In experiments on PbSnS2 (Pnma), the optical gap is 1.05 eV.
Q: What does HSE06 hybrid DFT give for the lead tin sulfide PbSnS2 (Pmm2)?
A: The theoretical band gap E_g is 0.00 eV.